Simulation summary

| crystal | space group | case | theory | result |
|---|---|---|---|---|
| Ca2Ni2Ga3 | C2/m | - | GAM | atomic volume 18.9 Å3/atom |
| Sc4ZrNi5 | P4/mmm | (101) slab, 9.2 Å film | HSE12s | computed E_g 0.00 eV |